{"formula": "diamond cubic silicon", "case": "Ta in an interstitial position, charge +1, spin 1, about C3v symmetry, nucleus: Si with 4 Si at 2.33 to 2.46 Å and 1 Ta at 2.44 Å, 2.44 Å from the atom with the most spin", "xc": "DFT-HSE06", "remark": "the ground state is unsure; sensitive to the k-mesh; the isotropic part lacks core polarization", "²⁹Si A-tensor principal component of least magnitude [MHz]": 10.1, "middle principal silicon-29 HFC value by magnitude [MHz]": 10.3, "²⁹Si A-tensor eigenvalue of greatest magnitude [MHz]": 10.3}
{"formula": "β-Si3N4", "sg": "P63/m", "case": "interstitial N, charge +2, spin 1/2, about Cs symmetry, nucleus: Si with 4 N at 1.67 to 1.74 Å, 1.74 Å from the atom with the most spin", "xc": "DFT-HSE06", "remark": "the isotropic part lacks core polarization", "²⁹Si A-tensor principal component of least magnitude [MHz]": 3.50, "middle principal silicon-29 HFC value by magnitude [MHz]": 5.55, "²⁹Si A-tensor eigenvalue of greatest magnitude [MHz]": 6.54}
{"formula": "4H-silicon carbide", "sg": "P6_3mc, no. 186", "case": "Ti in an interstitial position, 4H polytype, charge +1, spin 3/2, about C3v symmetry, nucleus: Si with 4 C at 1.79 to 1.98 Å and 1 Ti at 2.22 Å, 2.22 Å from the atom with the most spin, mean of 3 alike", "xc": "DFT-HSE06", "remark": "the isotropic part lacks core polarization", "²⁹Si A-tensor principal component of least magnitude [MHz]": 0.48, "middle principal silicon-29 HFC value by magnitude [MHz]": -0.66, "²⁹Si A-tensor eigenvalue of greatest magnitude [MHz]": -7.17}
{"formula": "alpha-quartz SiO2", "sg": "P3221", "case": "interstitial F next to interstitial F, charge -1, spin 1/2, about C1 symmetry, nucleus: Si with 4 O at 1.60 to 1.63 Å, 3.44 Å from the atom with the most spin", "xc": "DFT-HSE06", "remark": "this charge is never the stable one; HSE06, which gave the structure, may spread the hole too far; the isotropic part lacks core polarization", "²⁹Si A-tensor principal component of least magnitude [MHz]": 12.3, "middle principal silicon-29 HFC value by magnitude [MHz]": 14.5, "²⁹Si A-tensor eigenvalue of greatest magnitude [MHz]": 15.5}
{"formula": "sinoite (disilicon dinitride oxide)", "case": "N-on-O antisite, charge +1, spin 1, about Cs symmetry, nucleus: Si with 1 O at 1.62 Å and 3 N at 1.71 to 1.74 Å, 4.17 Å from the atom with the most spin, mean of 2 alike", "xc": "DFT-HSE06", "remark": "HSE06, which gave the structure, may spread the hole too far; the isotropic part lacks core polarization", "²⁹Si A-tensor principal component of least magnitude [MHz]": -1.77, "middle principal silicon-29 HFC value by magnitude [MHz]": -1.95, "²⁹Si A-tensor eigenvalue of greatest magnitude [MHz]": -2.96}
{"formula": "HfSiO4", "sg": "I41/amd", "case": "vacancy of Hf, charge -1, spin 1/2, about C1 symmetry, nucleus: Si with 4 O at 1.63 Å, 3.45 Å from the atom with the most spin", "xc": "DFT-HSE06", "remark": "this charge is never the stable one; the isotropic part lacks core polarization", "²⁹Si A-tensor principal component of least magnitude [MHz]": 0.33, "middle principal silicon-29 HFC value by magnitude [MHz]": 1.42, "²⁹Si A-tensor eigenvalue of greatest magnitude [MHz]": 1.50}
{"formula": "zinc-blende Si0.5Ge0.5", "case": "C incorporated on the Si sublattice paired with a Si vacancy defect, an ordered alloy, charge +1, spin 1/2, about Cs symmetry, nucleus: Si with 4 Ge at 2.40 to 2.42 Å, 6.33 Å from the atom with the most spin", "xc": "DFT-HSE06", "remark": "sensitive to the k-mesh; the isotropic part lacks core polarization", "²⁹Si A-tensor principal component of least magnitude [MHz]": -0.34, "middle principal silicon-29 HFC value by magnitude [MHz]": -1.75, "²⁹Si A-tensor eigenvalue of greatest magnitude [MHz]": -13.3}
{"formula": "InGaZnO4", "sg": "P2/m", "case": "Si on Ga's site next to interstitial F, Ga and Zn ordered in rows, charge +1, spin 1/2, about C1 symmetry, nucleus: Si with 4 O at 1.64 to 1.68 Å, part of the defect, 4.23 Å from the atom with the most spin", "xc": "DFT-HSE06", "remark": "a lower, rearranged state exists; the isotropic part lacks core polarization", "²⁹Si A-tensor principal component of least magnitude [MHz]": 0.00, "middle principal silicon-29 HFC value by magnitude [MHz]": 0.41, "²⁹Si A-tensor eigenvalue of greatest magnitude [MHz]": 0.50}